DFT results

Boltzmann equation in PET-MAD, on a structure that the potential relaxed and DFT didn't gives Cs2BeSiO4 (Cmc21) (temperature: 300) an average lattice thermal conductivity at 300 K from the Boltzmann transport equation with a machine-learned potential of 2.94 W/m-K, a lattice thermal conductivity (LTC) along the highest-LTC direction, MLFF-based BTE, 300 K of 5.18 W/m-K, a lowest principal lattice thermal conductivity (LTC) at 300 K from a phonon BTE calculation with a machine learning potential (MLP) of 0.65 W/m-K, a ratio of largest to smallest principal lattice thermal conductivity at 300 K from the phonon Boltzmann equation with a machine-learnt potential of 7.99, an orientation-averaged phonon thermal conductivity at 300 K excluding phonon-isotope scattering (BTE with MLIP force constants) of 2.95 W/m-K and a mean ratio of phonon linewidth to phonon frequency at 300 K from the Boltzmann equation with MLIP force constants of 2.5 %. Boltzmann equation in PET-MAD (on a structure that the potential relaxed and DFT didn't) gives SrCaSi (#62) (temperature: 300) an average lattice thermal conductivity at 300 K from the Boltzmann transport equation with a machine-learned potential of 2.70 W/m-K, a lattice thermal conductivity (LTC) along the highest-LTC direction, MLFF-based BTE, 300 K of 2.80 W/m-K, a lowest principal lattice thermal conductivity (LTC) at 300 K from a phonon BTE calculation with a machine learning potential (MLP) of 2.60 W/m-K, a ratio of largest to smallest principal lattice thermal conductivity at 300 K from the phonon Boltzmann equation with a machine-learnt potential of 1.08, an orientation-averaged phonon thermal conductivity at 300 K excluding phonon-isotope scattering (BTE with MLIP force constants) of 2.70 W/m-K and a mean ratio of phonon linewidth to phonon frequency at 300 K from the Boltzmann equation with MLIP force constants of 1.5 %. Boltzmann equation in PET-MAD (on a structure that the potential relaxed and DFT didn't) predicts that CrVO4-type aluminum orthophosphate (temperature: 300) has an average lattice thermal conductivity at 300 K from the Boltzmann transport equation with a machine-learned potential of 15.80 W/m-K, a lattice thermal conductivity (LTC) along the highest-LTC direction, MLFF-based BTE, 300 K of 18.80 W/m-K, a lowest principal lattice thermal conductivity (LTC) at 300 K from a phonon BTE calculation with a machine learning potential (MLP) of 10.2 W/m-K, a ratio of largest to smallest principal lattice thermal conductivity at 300 K from the phonon Boltzmann equation with a machine-learnt potential of 1.84, an orientation-averaged phonon thermal conductivity at 300 K excluding phonon-isotope scattering (BTE with MLIP force constants) of 15.80 W/m-K and a mean ratio of phonon linewidth to phonon frequency at 300 K from the Boltzmann equation with MLIP force constants of 1.4 %. Boltzmann equation in PET-MAD, on a structure that the potential relaxed and DFT didn't gives Hg₂SnSe₄ (#31) (temperature: 300) an average lattice thermal conductivity at 300 K from the Boltzmann transport equation with a machine-learned potential of 0.61 W/m-K, an orientation-averaged phonon thermal conductivity at 300 K excluding phonon-isotope scattering (BTE with MLIP force constants) of 0.62 W/m-K, a mean ratio of phonon linewidth to phonon frequency at 300 K from the Boltzmann equation with MLIP force constants of 5.2 %, a κ_C/(κ_P + κ_C) at 300 K (phonon BTE, ML potential) of 12 %, a relative weight of the four-phonon channel in the scattering of phonons that carry heat, from MLIP-based Boltzmann transport at 300 K of 18 % and a phonon mean free path at 50% cumulative lattice thermal conductivity at 300 K (BTE, machine-learning potential) of 39.0 nm. Boltzmann equation in PET-MAD, on a structure that the potential relaxed and DFT didn't predicts that LaYO3 (Cm) (temperature: 300) has an average lattice thermal conductivity at 300 K from the Boltzmann transport equation with a machine-learned potential of 3.40 W/m-K, a lattice thermal conductivity (LTC) along the highest-LTC direction, MLFF-based BTE, 300 K of 3.88 W/m-K, a lowest principal lattice thermal conductivity (LTC) at 300 K from a phonon BTE calculation with a machine learning potential (MLP) of 3.05 W/m-K, a ratio of largest to smallest principal lattice thermal conductivity at 300 K from the phonon Boltzmann equation with a machine-learnt potential of 1.27, an orientation-averaged phonon thermal conductivity at 300 K excluding phonon-isotope scattering (BTE with MLIP force constants) of 3.40 W/m-K and a mean ratio of phonon linewidth to phonon frequency at 300 K from the Boltzmann equation with MLIP force constants of 3.4 %. Boltzmann equation in PET-MAD, on a structure that the potential relaxed and DFT didn't predicts that SrAgP (#194) (temperature: 300) has an average lattice thermal conductivity at 300 K from the Boltzmann transport equation with a machine-learned potential of 3.84 W/m-K, a lattice thermal conductivity (LTC) along the highest-LTC direction, MLFF-based BTE, 300 K of 4.06 W/m-K, a lowest principal lattice thermal conductivity (LTC) at 300 K from a phonon BTE calculation with a machine learning potential (MLP) of 3.40 W/m-K, a ratio of largest to smallest principal lattice thermal conductivity at 300 K from the phonon Boltzmann equation with a machine-learnt potential of 1.19, an orientation-averaged phonon thermal conductivity at 300 K excluding phonon-isotope scattering (BTE with MLIP force constants) of 3.87 W/m-K and a mean ratio of phonon linewidth to phonon frequency at 300 K from the Boltzmann equation with MLIP force constants of 1.4 %. Boltzmann equation in PET-MAD (on a structure that the potential relaxed and DFT didn't) predicts that CsLaHf₂S₆ (#12) (temperature: 300) has an average lattice thermal conductivity at 300 K from the Boltzmann transport equation with a machine-learned potential of 1.20 W/m-K, a lattice thermal conductivity (LTC) along the highest-LTC direction, MLFF-based BTE, 300 K of 1.70 W/m-K, a lowest principal lattice thermal conductivity (LTC) at 300 K from a phonon BTE calculation with a machine learning potential (MLP) of 0.40 W/m-K, a ratio of largest to smallest principal lattice thermal conductivity at 300 K from the phonon Boltzmann equation with a machine-learnt potential of 4.23, an orientation-averaged phonon thermal conductivity at 300 K excluding phonon-isotope scattering (BTE with MLIP force constants) of 1.20 W/m-K and a mean ratio of phonon linewidth to phonon frequency at 300 K from the Boltzmann equation with MLIP force constants of 4.6 %. Boltzmann equation in PET-MAD, on a structure that the potential relaxed and DFT didn't gives TlPO4 (Cmcm) (temperature: 300) an average lattice thermal conductivity at 300 K from the Boltzmann transport equation with a machine-learned potential of 2.82 W/m-K, a lattice thermal conductivity (LTC) along the highest-LTC direction, MLFF-based BTE, 300 K of 3.63 W/m-K, a lowest principal lattice thermal conductivity (LTC) at 300 K from a phonon BTE calculation with a machine learning potential (MLP) of 1.85 W/m-K, a ratio of largest to smallest principal lattice thermal conductivity at 300 K from the phonon Boltzmann equation with a machine-learnt potential of 1.96, an orientation-averaged phonon thermal conductivity at 300 K excluding phonon-isotope scattering (BTE with MLIP force constants) of 2.82 W/m-K and a mean ratio of phonon linewidth to phonon frequency at 300 K from the Boltzmann equation with MLIP force constants of 3.7 %. Boltzmann equation in PET-MAD, on a structure that the potential relaxed and DFT didn't gives LaYSeS₂ (#36) (temperature: 300) an average lattice thermal conductivity at 300 K from the Boltzmann transport equation with a machine-learned potential of 2.75 W/m-K, a lattice thermal conductivity (LTC) along the highest-LTC direction, MLFF-based BTE, 300 K of 3.48 W/m-K, a lowest principal lattice thermal conductivity (LTC) at 300 K from a phonon BTE calculation with a machine learning potential (MLP) of 2.38 W/m-K, a ratio of largest to smallest principal lattice thermal conductivity at 300 K from the phonon Boltzmann equation with a machine-learnt potential of 1.46, an orientation-averaged phonon thermal conductivity at 300 K excluding phonon-isotope scattering (BTE with MLIP force constants) of 2.79 W/m-K and a mean ratio of phonon linewidth to phonon frequency at 300 K from the Boltzmann equation with MLIP force constants of 1.5 %. Boltzmann equation in PET-MAD (on a structure that the potential relaxed and DFT didn't) predicts that Ba₄LaSbTe₄ (#160) (temperature: 300) has an average lattice thermal conductivity at 300 K from the Boltzmann transport equation with a machine-learned potential of 3.60 W/m-K, an orientation-averaged phonon thermal conductivity at 300 K excluding phonon-isotope scattering (BTE with MLIP force constants) of 3.60 W/m-K, a mean ratio of phonon linewidth to phonon frequency at 300 K from the Boltzmann equation with MLIP force constants of 1.1 % and a phonon mean free path at 50% cumulative lattice thermal conductivity at 300 K (BTE, machine-learning potential) of 23.9 nm. Boltzmann equation in PET-MAD, on a structure that the potential relaxed and DFT didn't predicts that Cs₆GaSb₃ (#11) (temperature: 300) has an average lattice thermal conductivity at 300 K from the Boltzmann transport equation with a machine-learned potential of 0.32 W/m-K, a lattice thermal conductivity (LTC) along the highest-LTC direction, MLFF-based BTE, 300 K of 0.36 W/m-K, a lowest principal lattice thermal conductivity (LTC) at 300 K from a phonon BTE calculation with a machine learning potential (MLP) of 0.29 W/m-K, a ratio of largest to smallest principal lattice thermal conductivity at 300 K from the phonon Boltzmann equation with a machine-learnt potential of 1.24, an orientation-averaged phonon thermal conductivity at 300 K excluding phonon-isotope scattering (BTE with MLIP force constants) of 0.32 W/m-K and a mean ratio of phonon linewidth to phonon frequency at 300 K from the Boltzmann equation with MLIP force constants of 4.3 %. Boltzmann equation in PET-MAD (on a structure that the potential relaxed and DFT didn't) gives Mg₂PbP₂ (#164) (temperature: 300) an average lattice thermal conductivity at 300 K from the Boltzmann transport equation with a machine-learned potential of 1.10 W/m-K, a lattice thermal conductivity (LTC) along the highest-LTC direction, MLFF-based BTE, 300 K of 1.20 W/m-K, a lowest principal lattice thermal conductivity (LTC) at 300 K from a phonon BTE calculation with a machine learning potential (MLP) of 0.70 W/m-K, a ratio of largest to smallest principal lattice thermal conductivity at 300 K from the phonon Boltzmann equation with a machine-learnt potential of 1.69, an orientation-averaged phonon thermal conductivity at 300 K excluding phonon-isotope scattering (BTE with MLIP force constants) of 1.10 W/m-K and a mean ratio of phonon linewidth to phonon frequency at 300 K from the Boltzmann equation with MLIP force constants of 6.1 %.